First-principles data

crystal; symmetry; theory; result
Ba4InBi8; Pmm2; r2SCAN+rVV10; "electric field gradient Vzz at In 3.06 ×10²¹ V/m²; indium electric field gradient (EFG) asymmetry parameter 0.85; abs(CQ) for In 57.1 MHz; highest In NQR frequency 8.93 MHz"
C7H8BrCuNO; P-1; r2SCAN+rVV10; "electric field gradient Vzz at Br 26.5 ×10²¹ V/m²; bromine electric field gradient (EFG) asymmetry parameter 0.18; abs(CQ) for Br 197 MHz; highest Br NQR frequency 99.3 MHz"
ZrCuAl2; R-3m; DFT (r2SCAN); "electric field gradient Vzz at Al 0.60 ×10²¹ V/m²; aluminum electric field gradient (EFG) asymmetry parameter 0.95; abs(CQ) for Al 2.14 MHz; highest Al NQR frequency 0.572 MHz"
C3H2F3N3S; P21/c; r2SCAN+rVV10; "electric field gradient Vzz at S 16.6 ×10²¹ V/m²; sulfur electric field gradient (EFG) asymmetry parameter 0.88; abs(CQ) for S 27.9 MHz; highest S NQR frequency 15.6 MHz"
NaGeTeO5; C2/c; DFT (r2SCAN); "electric field gradient Vzz at Na 1.47 ×10²¹ V/m²; sodium electric field gradient (EFG) asymmetry parameter 0.25; abs(CQ) for Na 3.70 MHz; highest Na NQR frequency 1.87 MHz; electric field gradient Vzz at Ge 2.10 ×10²¹ V/m²; germanium electric field gradient (EFG) asymmetry parameter 0.89"
Rb3Na3MgBr8; R-3m; r2SCAN+rVV10; "electric field gradient Vzz at Rb -5.04 ×10²¹ V/m²; rubidium electric field gradient (EFG) asymmetry parameter 0.01; abs(CQ) for Rb 16.3 MHz; highest Rb NQR frequency 8.14 MHz; electric field gradient Vzz at Na 0.32 ×10²¹ V/m²; sodium electric field gradient (EFG) asymmetry parameter 0.16"
BaPt3Au2; P6/mmm; DFT (r2SCAN); "electric field gradient Vzz at Ba 7.63 ×10²¹ V/m²; barium electric field gradient (EFG) asymmetry parameter 0.00; abs(CQ) for Ba 43.5 MHz; highest Ba NQR frequency 21.8 MHz"
Sr3Pd4Ga2; C2/m; DFT (r2SCAN); "electric field gradient Vzz at Ga 8.27 ×10²¹ V/m²; gallium electric field gradient (EFG) asymmetry parameter 0.19; abs(CQ) for Ga 34.2 MHz; highest Ga NQR frequency 17.2 MHz"
KZr2Te6; Amm2; r2SCAN+rVV10; "electric field gradient Vzz at K -0.80 ×10²¹ V/m²; potassium electric field gradient (EFG) asymmetry parameter 0.31; abs(CQ) for K 1.16 MHz; highest K NQR frequency 0.591 MHz"
Rh2PdSb; I4/mmm; DFT (r2SCAN); "electric field gradient Vzz at Sb -4.69 ×10²¹ V/m²; antimony electric field gradient (EFG) asymmetry parameter 0.00; abs(CQ) for Sb 61.5 MHz; highest Sb NQR frequency 18.5 MHz"
C10H15CuN3O4; P-1; r2SCAN+rVV10; "electric field gradient Vzz at Cu -16.0 ×10²¹ V/m²; copper electric field gradient (EFG) asymmetry parameter 0.01; abs(CQ) for Cu 85.1 MHz; highest Cu NQR frequency 42.6 MHz"
NiTi2O5; C2/c; r2SCAN+U; "electric field gradient Vzz at Ni -1.73 ×10²¹ V/m²; nickel electric field gradient (EFG) asymmetry parameter 0.07; abs(CQ) for Ni 6.77 MHz; highest Ni NQR frequency 3.39 MHz; electric field gradient Vzz at Ti 1.67 ×10²¹ V/m²; titanium electric field gradient (EFG) asymmetry parameter 0.66"